First-principles data

Task: estimate the G0W0 from r²SCAN result for HoScS3 [Pnma] (remark: 4f levels left out).
Answer: lowest direct QP gap from one-shot GW starting from r2SCAN 3.44 eV and Eg,dir − Eg (G0W0 on r2SCAN) 0.24 eV

Q: What does DFT (r2SCAN) give for ZrRuSi [P-62m]?
A: The rigidity modulus is 108 GPa and the elastic modulus is 276 GPa.

Task: estimate the r²SCANh result for YTiTaO6 [P2/m].
Answer: ε_inf 4.36, lowest zone-center optical phonon frequency -24 cm-1 and highest Γ-point phonon frequency including LO–TO splitting 790 cm-1

Q: What does hybrid DFT (HSE06) give for ZnBeSiTe4 [I-4]?
A: The mean atomic volume is 28 Å^3/atom.

Task: estimate the DFT (r2SCAN) result for ZnGeS2 [P3m1].
Answer: B0 54 GPa

Task: estimate the DFT (r2SCAN) result for ThCr2Si2-type LaCo2Si2.
Answer: B0 110 GPa

Q: What does DFT (r2SCAN) give for MnPt3O8 [P2/m]?
A: The Λ50 at 300 K (phonon BTE, r2SCAN) is 182.0 nm and the 4-phonon to total scattering rate ratio for heat-carrying modes (phonon BTE, r2SCAN, 300 K) is 4.2 %.

Task: estimate the r²SCAN+rVV10 result for BiRhTe [Pbca].
Answer: calculated band gap 0.2 eV

Task: estimate the DFT (r2SCAN) result for Heusler Ni2TaAl.
Answer: r2SCAN resistivity of a square wire of width 8 nm at 300 K 72.4 μΩ-cm

Task: estimate the DFT (r2SCAN) result for the (101) surface of tetragonal scheelite BiVO4 [I41/a].
Answer: γ_surf 0.4 J m⁻²

Q: What does DFT (r2SCAN) give for AlReO4 [Cmmm]?
A: The imaginary part of the interband dielectric function averaged over 800–2500 nm is 4.2, the mean absorption cross section per unit volume of a small sphere in water at wavelengths from 700 to 1350 nm is 4.2 μm² per μm³ and the mean absorption cross section per unit volume of a small sphere in water at wavelengths from 400 to 700 nm is 3.5 μm² per μm³.

Task: estimate the r²SCAN+rVV10 result for MgBeO2 [I-42d].
Answer: calculated direct band gap 5.52 eV

Q: What does strained cells' levels (r²SCAN, without spin-orbit coupling) give for Se5S [C2] (temperature: 600, bands: hse06, carriers: holes, doping: 19)?
A: The deformation potential constant for holes is 1.5 eV.

Task: estimate the DFT (r2SCAN) result for GeSi4C5 [Imm2].
Answer: ε_elec from r2SCAN 6.74

Q: What does DFT (r2SCAN) give for Th2S3-type Ti2O3 [Pnma]?
A: The density is 5.30 g cm⁻³, the decomposition energy (negative if stable) is -20 meV per atom and the cohesive energy (E_coh) is 6.74 eV per atom.
Experimentally, Ti2O3 (R-3c) has a density of 4.574 g/cm³ (X-ray) and a cohesive energy of 6.666 eV per atom.

Task: estimate the DFT (PBEsol) result for NdLu3Ti4O14 [R32].
Answer: rigidity modulus 70 GPa and elastic modulus 182 GPa

Q: What does DFT (r2SCAN) give for YZr4C4O [I4/m]?
A: The formation enthalpy is -1.4 eV per atom.

Q: What does DFT (r2SCAN) give for BaSi2 [P6/mmm]?
A: The root-mean-square band velocity at EF is 6.60 10⁵ m/s, the ωp,a is 6.17 eV, the b-axis plasma energy ħω_p is 6.17 eV and the plasma frequency along the c axis is 2.96 eV.

Task: estimate the DFT (r2SCAN) result for K2SnSi3O9·H2O [P212121].
Answer: ε_elec from r2SCAN 2.49

Q: What does G0W0 with spin-orbit coupling give for fluorite-type SrBr2?
A: The calculated band gap is 6.6 eV.

Task: estimate the r²SCAN+rVV10 result for Mg6As3P [P-3m1] (temperature: 300).
Answer: phonon thermal conductivity along the c axis at 300 K from r2SCAN Boltzmann transport calculations 1.39 W/m-K

Task: estimate the hybrid DFT (HSE06) result for Mg5Zn(NO3)(OH)7F4 [P21].
Answer: calculated band gap 4.2 eV

Task: estimate the DFT (r2SCAN) result for CaIn4Pb5 [Cmmm].
Answer: net magnetic moment μ 0.0 μB per atom

Task: estimate the r²SCAN+U result for Bi4TaV3O16 [P2].
Answer: net magnetic moment μ 0.0 μB per atom

Q: What does hybrid DFT (HSE06) give for Ba2SnWO6 [R-3]?
A: The Nv*K* for holes (HSE06) is 3.6, the smallest principal hole effective mass (HSE06) is 0.37 m0, the maximum effective mass of holes over all directions with the HSE06 hybrid functional is 0.38 m0, the minimum vertical separation between the two highest valence bands near the VBM (HSE06) is 2.60 eV, the assured HSE06 complexity factor for holes is 1.3 and the assured hole DOS mass mdh calculated with the HSE06 hybrid functional is 0.44 m0.

Q: What does DFT (r2SCAN) give for Na2BiSbSe4 [P21/c]?
A: The ε_inf is 9.30, the lowest zone-center optical phonon frequency is 30 cm-1, the highest Γ-point phonon frequency including LO–TO splitting is 206 cm-1 and the average polar-mode frequency ⟨ω⟩ is 68 cm-1.

Q: What does DFT (r2SCAN) give for Tm2BeB3C2 [Pmc2_1]?
A: The αV/3 at 300 K (r2SCAN, full QHA) is 6.7 10⁻⁶/K, the lowest principal thermal expansivity at 300 K from r²SCAN is 2.2 10⁻⁶/K and the largest principal value of the r²SCAN thermal expansion tensor at 300 K is 11.8 10⁻⁶/K.

Q: What does anisotropic Eliashberg theory in r²SCAN give for Hf4TeS [P-3m1]?
A: The anisotropic Eliashberg Tc (r2SCAN) is 0.0 K.

Task: estimate the r²SCAN with the coupling to phonons result for Ti3ON [Imm2] (spin-orbit: if heavy).
Answer: Sommerfeld coefficient γ (r2SCAN, SOC-corrected where applicable) 12.37 mJ/(mol K²)

Q: What does DFT (r2SCAN) give for ZnGeN2 [I-42d]?
A: The density is 6.06 g cm⁻³, the decomposition energy (negative if stable) is 6 meV per atom and the cohesive energy (E_coh) is 4.04 eV per atom.

Q: What does HSEsol, of the electrons alone, at long wavelengths give for Re3Si4Te3 [Im-3m]?
A: The birefringence δ is 0.000 and the refractive index n is 4.340.

Task: estimate the r²SCAN+rVV10 result for the (010) facet of Tl2SnTeS2 [Cmcm].
Answer: γ_surf 0.2 J m⁻²